DFT results

| crystal | space group | system | theory | result |
|---|---|---|---|---|
| Co3Al | Fm-3m | (110) surface, 5.9 Å film | WC | calculated energy gap 0.0 eV |
| FeNi3 | No. 194 | (0001) face, 6.0 Å thin film | r²SCAN+rVV10 | magnetization M 1.3 μB per atom |